Calculated properties

r2SCAN+rVV10 predicts that a shorted capacitor of polar (Pca21) Hf0.5Zr0.5O2 (001) between W(110) electrodes (8 cation planes thick, ordered alloy, bcc W strained to fit the film, abrupt single-domain model, polarization counted from cubic fluorite, with Ru in place of the metal of the electrode's first plane at its top interface, polarized toward the top interface, at the interface that the polarization points away from) (remark: not checked against measurements; an electrode reconstructed) has a number of contacts from film O to electrode W, normalized by interface area of 18.9 per nm², a d_min(O_film–W_electrode) of 2.06 Å, an average contact length d_avg from oxygen in the film to tungsten in the electrode of 2.18 Å, a number of contacts from film Zr to electrode W, normalized by interface area of 13.9 per nm², a d_min(Zr_film–W_electrode) of 2.94 Å and an average contact length d_avg from zirconium in the film to tungsten in the electrode of 3.44 Å.